Calculated properties

r2SCAN+rVV10 run on GeS2 glass, reaction S-S + HF → S-F + H-S of one molecule with one S-S bond, mean over 3 typical bonds (remark: barely checked against measurements; a learned potential made the glass; probably about 0.2 eV too low, to judge by coupled cluster on molecules; many such bonds gave no path; at some sites a higher saddle may lie on the way) finished: ETS (vs. free gas + empty glass) = 2.21 eV, activation energy Ea from the lowest-energy pre-reaction state at the bond = 2.58 eV
transition-state theory on optB88-vdW//r2SCAN+rVV10 run on clean Mo(110), reaction MoO2(acac)2 → MoO(acac)2* + O* (MoO2(acac)2 = bis(acetylacetonato)dioxomolybdenum) at a full inhibitor layer of aniline (bound by aniline → C6H6N* + ½ H2; 2.6 per nm²), 1.54 nm² cell, gas at 10 Pa (remark: not checked against measurements; from a constrained structure, not a true saddle; the product can fall back, so it assumes a further step that takes 1 s; with estimated vibrations) finished: log10(r_net / s⁻¹) per site at 150 °C, competing reactions neglected = -1.6, log10(r_net / s⁻¹) per site at 250 °C, competing reactions neglected = -2.0, log10(r_net / s⁻¹) per site at 350 °C, competing reactions neglected = -3.7
B3LYP-D4/C-PCM run on first intermediate (IM1) in the aqueous reaction of the HF2⁻ ion with Si(NH2)2F-NHSiH3 (silicon nitride cluster model, Si-N cleavage), no further explicit waters, etchant at 1 mol/L, associative path; at this point: adduct finished: internuclear distance of the scissile Si–N bond to the leaving group = 1.815 Å
r2SCAN-D4/SMD//B3LYP-D4 with no outer waters run on aqueous half-reaction [MoOF2(OH)(H2O)2] + H⁺ + e⁻ ⇌ [MoF2(OH)2(H2O)2] (remark: the same calculation in ωB97M-V/SMD missed its lab check; the method's mean absolute error on like measurements is 0.26 V; a structure keeps a stray imaginary mode) finished: standard potential E° vs. SHE = -0.48 V
transition-state theory on HSE06-D3(BJ)//r2SCAN+rVV10 run on amorphous Si3N4, surface groups: 4.3 NH2/nm² + 4.3 NH/nm², reaction N-H* + Ru(EtCp)2 → N-Ru(EtCp)* + EtCpH (Ru(EtCp)2 = bis(ethylcyclopentadienyl)ruthenium) at a full inhibitor layer of HCOOH (bound by HCOOH + NH2* → CHO2* + NH3; 4.3 per nm²), less one molecule per cell,, 1.16 nm² cell, gas at 10 Pa (remark: not checked against measurements; an unconfirmed saddle; crowded by its periodic images; its edge-sharing tetrahedra may be unusually reactive; one patch of a glass that a learned potential made; the slab has a lower form; with estimated vibrations) finished: Arrhenius activation energy of the reaction from the adsorbed state at 250 °C = 2.96 eV, common logarithm of the forward reaction rate coefficient (per second, from the adsorbed state) at 250 °C = -15.5
transition-state theory on rev-vdW-DF2//r2SCAN+rVV10 run on clean Ru(0001), reaction [C4H11O3P]* + Ru(PhEt)(Et-chd) → [C4H11O3P]Ru(PhEt)* + Et-chd (Ru(PhEt)(Et-chd) = (1-ethyl-1,4-cyclohexadiene)(ethylbenzene)ruthenium) at a full inhibitor layer of butylphosphonic acid (bound by BuPO3H2 → PC4H10O3* + ½ H2; 5.7 per nm²), less one molecule per cell,, 1.57 nm² cell, gas at 10 Pa (remark: not checked against measurements; from a constrained structure, not a true saddle; the final products' energy is unknown; the reference layer relaxed to a lower form; with estimated vibrations) finished: log10(r_net / s⁻¹) per site at 150 °C, competing reactions neglected = -50.8, log10(r_net / s⁻¹) per site at 250 °C, competing reactions neglected = -41.1, log10(r_net / s⁻¹) per site at 350 °C, competing reactions neglected = -34.5
HSE06-D3(BJ)//r2SCAN+rVV10 run on amorphous HfO2 surface bearing 6.7 OH groups per nm², reaction Hf(NMe2)4 → HfC8H24N4(H)* (in which the surface's O-H bond parts, with what it took from the surface in brackets; Hf(NMe2)4 = tetrakis(dimethylamido)hafnium) at a full inhibitor layer of ethanethiol (bound by EtSH + OH* → C2H5S* + H2O; 3.3 per nm²), less one molecule per cell,, 1.19 nm² cell (remark: not checked against measurements; one patch of a glass that a learned potential made) finished: ΔE_rxn (separated reactants → adsorbed products) = -2.10 eV
RPBE ΔSCF on r2SCAN+rVV10 geometries run on bare (010) surface of NiSi (space group Pnma, b < a and b < c), surface Si atom (bonded to 4 Ni and Si, and to Mo of the adsorbate; 0.2 Å above the adsorbate-free surface's top heavy atom) beside reacted MoOCl4 (split into Cl3MoO (on Ni and Si) and Cl (on Si)), coverage 0.89 per nm² (remark: its lab check passed, but had no case like this; the thin slab distorts; the surface is metastable, as it has a lower form; other products may be lower) finished: BE(Si 2p3/2) relative to the Fermi edge with single-line experimental calibration = 98.88 eV, Si 2p3/2 chemical shift referenced to the substrate's own Si 2p3/2 line = -0.80 eV
optB88-vdW//rev-vdW-DF2 run on decomposition SiFI3* → SiI3* + F* over Si-terminated IrSi(011), indexed with b < a < c (remark: the same calculation in rev-vdW-DF2 missed its lab check; the path may rise further; only an estimate, as no saddle converged) finished: intrinsic activation energy of the surface step, from the adsorbed reactant = 0.21 eV, transition-state energy referenced to the vapor-phase reactant = -0.70 eV
PBEsol on HSE06 geometries run on α-quartz silicon(IV) oxide, F_i defect, charge 0, spin 1/2, about C1 symmetry finished: N↑ − N↓ summed over all F atoms = 0.01 electrons, N↑ − N↓ summed over all O atoms = 0.99 electrons, N↑ − N↓ summed over all Si atoms = 0.00 electrons
ωB97M-V/SMD//B3LYP-D4 with no outer waters run on aqueous conversion of [Zn(C6H5O3)(H2O)4]⁺ (octahedral, singlet, ligand bound by 1 carbonyl O and 1 phenolic O) to [Zn(C6H5O3)(H2O)2]⁺ (tetrahedral, singlet, ligand bound by 1 carbonyl O and 1 phenolic O), balanced by liquid water; ligand, in any protonation state: maltolate (remark: not checked against measurements) finished: standard ΔG at 25 °C = 19.4 kJ/mol
CCSD(T)//ωB97X-D3(BJ) run on gas-phase formation of GaHF2 and SiHCl2F from GaF3 and SiH2Cl2 via ligand exchange (remark: not checked against measurements) finished: enthalpy of reaction at 298 K = -90.4 kJ/mol